Calculated properties

cubic ScPd3(100)/cubic InP(110) interface by r2SCAN+rVV10 → shortest nearest-neighbor distance across the interface 2.29 Å, interface dipole barrier 0.21 eV
TiSi2(111) [Fddd]/trigonal BaMg2As2(0001) interface by r2SCAN+rVV10 → shortest nearest-neighbor distance across the interface 2.50 Å, interface dipole barrier 1.40 eV
hexagonal Zr(0001)/cubic K2O(111) interface by r2SCAN+rVV10 → shortest nearest-neighbor distance across the interface 3.74 Å, interface dipole barrier 2.27 eV
hexagonal AlB2(0001)/tetragonal Zr3GeO8(001) interface by r2SCAN+rVV10 → shortest nearest-neighbor distance across the interface 1.76 Å, interface dipole barrier 0.33 eV
Pm-3m VRh3(111) on I-42d CuPN2(100) by r2SCAN+rVV10 → shortest nearest-neighbor distance across the interface 1.84 Å, interface dipole barrier 0.40 eV
hexagonal LaCu2(10-10)/orthorhombic LaYO3(100) interface by r2SCAN+rVV10 → shortest nearest-neighbor distance across the interface 1.99 Å, interface dipole barrier 1.71 eV
hexagonal MoC(11-20)/rhombohedral CaMgC2O6(10-11) interface by r2SCAN+rVV10 → shortest nearest-neighbor distance across the interface 2.29 Å, interface dipole barrier 1.26 eV
rutile IrO2(100)/hexagonal MoTe2(0001) interface by r2SCAN+rVV10 → shortest nearest-neighbor distance across the interface 2.66 Å, interface dipole barrier 1.57 eV
Immm V3B4(001) on R-3 CaPdF6(01-12) by r2SCAN+rVV10 → shortest nearest-neighbor distance across the interface 1.84 Å, interface dipole barrier -2.46 eV
I4/mcm Zr2Ni(110) on Pmc21 AlGaN2(010) [wurtzite (10-10)] by r2SCAN+rVV10 → shortest nearest-neighbor distance across the interface 2.28 Å, interface dipole barrier -0.20 eV
hexagonal ZnO(10-10)/SiO2(001) [P41212] interface by r2SCAN+rVV10 → shortest nearest-neighbor distance across the interface 1.64 Å, interface dipole barrier -3.95 eV
L10 MnPt(001)/rock-salt MgO(100) interface by r2SCAN+rVV10 → shortest nearest-neighbor distance across the interface 2.23 Å, interface dipole barrier 3.08 eV
β′-NbRu(101)/cubic ZnS(110) interface by r2SCAN+rVV10 → shortest nearest-neighbor distance across the interface 2.41 Å, interface dipole barrier 0.16 eV
tetragonal SnO(001)/cubic C(100) interface by r2SCAN+rVV10 → shortest nearest-neighbor distance across the interface 2.17 Å
CrB-type NiB(111)/orthorhombic Sb2S3(101) interface by r2SCAN+rVV10 → shortest nearest-neighbor distance across the interface 1.84 Å, interface dipole barrier 0.26 eV
P63/mmc Ho(10-10) on I4mm Pb2ZrTiO6(110) [perovskite (100)] by r2SCAN+rVV10 → shortest nearest-neighbor distance across the interface 2.16 Å, interface dipole barrier 0.52 eV